Formula; Space group; Case; Functional; Result
CaAgGe2O6; C2/c; -; r²SCAN; theoretical E_gap 0.76 eV
Ca2CrTa2O8; P-1; -; r2SCAN+U; average electron effective mass 12.00 m₀
ScMn4P2; P42/mnm; -; r²SCAN; "interband contribution to ε2 at 3 eV 14; interband contribution to ε2 at 5 eV 8.5"
Sc3IrO; R-3c; -; r²SCAN; ΔEf -1.80 eV per atom
Ta5Nb2Pt; C2/m; -; r²SCAN; "interband contribution to ε2 at 0.5 eV 136; interband contribution to ε2 at 0.75 eV 85; interband contribution to ε2 at 1 eV 60; interband contribution to ε2 at 1.25 eV 43; interband contribution to ε2 at 1.5 eV 33; interband contribution to ε2 at 2 eV 24"
Mo4Zn5; I4/mmm; -; r²SCAN; "electric field gradient (EFG) Vzz at molybdenum nuclei 3.05 ×10²¹ V/m²; electric field gradient asymmetry η at the molybdenum nucleus 0.88; unsigned quadrupole coupling constant (QCC) of Mo 1.62 MHz; highest nuclear quadrupole resonance frequency of molybdenum 0.438 MHz"
ScPd3Ga2; P63/mmc; -; r²SCAN; "ratio of absorption cross-section to particle volume for a small sphere suspended in water at wavelengths of 400 to 700 nm 19 μm²/μm³; ratio of absorption cross-section to particle volume for a small sphere suspended in water at wavelengths of 700 to 1350 nm 6.1 μm²/μm³"
ordered Rb0.5Na0.5BH4; P3m1; -; r2SCAN shifted to the HSE06 gap; "refractive index for 589 nm light polarised normal to the c axis 1.52; nc(589 nm) 1.51"
Ge2VO6; P21/c; -; r2SCAN+U; volume per atom 12.4 Å3/atom
Ba6AgSe2I3; C2/m; -; r2SCAN+rVV10; g(EF) 0.30 per eV per atom
Zr2ON2; P1; -; r2SCAN shifted to the HSE06 gap; "real part of the refractive index at 589 nm with the electric field 56° off the b axis 2.66; real part of the refractive index at 589 nm with the electric field 37° off the b axis 2.69; index of refraction at 589 nm along a principal axis tilted 32° from a 2.71"
epsilon-dithulium trisulfide; -; -; r²SCAN; "Tm 5d orbital occupancy per atom 1.7; S 3p orbital occupancy per atom 4.8; occupied S 3p band center relative to the valence band maximum -1.70 eV"
ScRuSn; P4/nmm; -; r²SCAN; worst-axis ρ0λ 29.4 ×10⁻¹⁶ Ω m²
BaSr2Zn; P4mm; -; r²SCAN; "elastic stiffness C11 35.0 GPa; elastic stiffness C12 4.1 GPa; elastic stiffness C13 9.2 GPa; elastic stiffness C33 27.0 GPa; elastic stiffness C44 9.8 GPa; elastic stiffness C66 8.4 GPa"
Ag3Ga; P-6m2; -; r²SCAN; worst-axis ρ0λ 11.8 ×10⁻¹⁶ Ω m²
Zr2TaIr3; Immm; -; r²SCAN; ⟨ε2^inter⟩ (800–2500 nm) 25
TaNbNiP; P21/m; -; r²SCAN; "Bader partial charge averaged over Ta sites 1.18 e; Bader partial charge averaged over Nb sites 1.12 e; Bader partial charge averaged over Ni sites -0.94 e; Bader partial charge averaged over P sites -1.36 e"
Cs2WSe4; Pnma; -; r2SCAN+rVV10; "Bader partial charge averaged over Cs sites 0.81 e; Bader partial charge averaged over W sites 1.48 e; Bader partial charge averaged over Se sites -0.78 e"
Rb2NaAmCl6; C2/m; -; HSE; theoretical E_gap 3.10 eV
Y4PtAuSe2; P2/m; -; r2SCAN+rVV10; "elastic stiffness C11 128 GPa; elastic stiffness C12 47.2 GPa; elastic stiffness C13 63.7 GPa; elastic stiffness C22 129 GPa; elastic stiffness C23 63.7 GPa; elastic stiffness C33 126 GPa"
VRh5Al4; P4/mmm; -; r²SCAN; magnetic moment per atom 0.00 μB/atom
CaPd4Pt2; I4/mmm; -; r²SCAN; "closest Pt–Pt contact distance 2.65 Å; closest Pd–Pd contact distance 2.73 Å; minimum calcium–palladium bond distance d_min 2.80 Å"
CoPt4Cu5; P-1; -; r²SCAN; "average Bader volume of Co 10.2 Å^3; average Bader volume of Pt 17.2 Å^3; average Bader volume of Cu 10.5 Å^3"
Y3Ru2Zn3; Cmcm; 99Ru Mössbauer spectrum; r²SCAN; "Ru Mössbauer isomer shift with respect to ruthenium metal -0.16 mm/s; Mössbauer quadrupole coupling of ruthenium 0.39 mm/s; electric field gradient (EFG) Vzz at ruthenium nuclei 5.01 ×10²¹ V/m²; electric field gradient asymmetry η at the ruthenium nucleus 0.65"
ZrCo2Ni; P4/mmm; -; r²SCAN; magnetic moment per atom 0.45 μB/atom
Na3Cd2SbO6; C2/m; -; r2SCAN + SOC; "magnitude of the valence-band spin splitting 0.00 meV; α (VB spin splitting) 0.00 eV Å; energy separation of the spin-split conduction bands 0.00 meV; coefficient α of the linear-in-k spin splitting in the conduction band 0.00 eV Å"
octalithium silicate; P63cm; -; r²SCAN; "elastic shear modulus 61.8 GPa; Young's modulus (Y) 149 GPa; Poisson's ratio σ 0.21; crystallographic density Dx 2.24 g/cc; bulk modulus (K) 84.6 GPa; elastic anisotropy (universal index) 0.05"
LaAg3S3; R-3; -; r2SCAN shifted to the HSE06 gap; "refractive index for 589 nm light polarised normal to the c axis 2.80; nc(589 nm) 2.87"
Sr6Sn2NS; Fm-3m; -; r2SCAN+rVV10; "reflectance at 450 nm 31 %; reflectance at 550 nm 34 %; reflectance at 633 nm 30 %; reflectance at 650 nm 29 %"
Ga4SnS7; Pmn21; -; r²SCAN; "average Bader volume of Ga 12.4 Å^3; average Bader volume of Sn 30.7 Å^3; average Bader volume of S 29.2 Å^3"
2H-BaNiO3; P63/mmc; -; r2SCAN+U; bulk elastic modulus 99 GPa
La2Ag4Zn3; Fmmm; -; r²SCAN; "Re εr at 633 nm wavelength -8.0; absorptive part ε2 of the complex permittivity for 633 nm light 19"